Simulation summary

crystal & space group & case & theory & remark & result \\
\hline
monoclinic F2 Mn1 O1(010) slab & P21/c & d_slab = 4.9 Å & HSE06 & - & electron affinity (EA) 5.10 eV \\
cubic CaSiO3 perovskite & - & Ca-site Pd, 1 of 8 replaced & PBEsol & - & net μ_spin per cell 1.998 μ_B; largest atomic spin magnetic moment 1.242 μ_B \\
tetragonal As1 Cu1 Pd1 Sb1 Sr1 & P4/nmm & - & PET-OMat-S (machine-learned potential) & - & lowest zone-centre optic mode frequency (negative when imaginary) 40.83 cm-1 \\
TiSiC2 & P-4m2 & - & LDA & - & calculated maximum gap around the Fermi energy 0.246 eV; calculated E_gap (HOMO-LUMO) 0.246 eV \\
triclinic Al2 As1 Ga2 In2 N3 P2 & P1 & - & r2SCAN & - & near-Fermi-level density of states (DOS, window half-width ≈ 0.4 eV) 0.092 states/eV per atom; excess enthalpy over a mechanical mixture of R3 Ga4Al2N3AsP2 and R3 In4Al2N3AsP2 -56.71 meV atom⁻¹ \\
orthorhombic Al2 B2 Ga1 N5 & Imm2 & - & HSE06 & - & volume per atom 8.6 Å3/atom \\
rhombohedral barium rhenium fluoride BaReF6(11-20) slab & R-3m & d_slab = 11.2 Å & HSE06 & - & average nearest-neighbor distance 2.055 Å; vertical distance between the film's topmost and bottommost nuclei 10.19 Å; smallest interatomic separation 1.936 Å \\
orthorhombic cerium iridium antimonide CeIrSb & Pnma & neutral missing Ce atom, 24-atom host supercell, chemical potentials taken from the elemental phases & revTPSS & doubtful: it includes the strain energy of another functional's geometry & defect formation energy 4.23 eV \\